Calculated properties

* tetragonal Sr2PtCoSi2 (P-4m2, tetragonal), +1.6% equibiaxial strain in (001): DFT (LDA) V/N 22.0 A^3/atom
* rhombohedral Cd2Sc3AlO8 (R-3m, rhombohedral): SevenNet-l3i5 (machine-learned potential) V/N 12.7 A^3/atom